First-principles data

Q: What does ωB97M-V/SMD//B3LYP-D4 give for the first transition state in the aqueous cleavage of the Zn-O bond of Zn(OH)(H2O)2-OZn(OH)(H2O)2 (a cluster model of an oxide of In, Ga, Zn or Sn, such as IGZO or ITO) by HF (3 further explicit waters, etchant at 1 mol/L, a path on which the metal first binds the new group; at this point: Zn-F forms)?
A: The Zn-O Wiberg bond order (bond to the leaving group) is 0.19.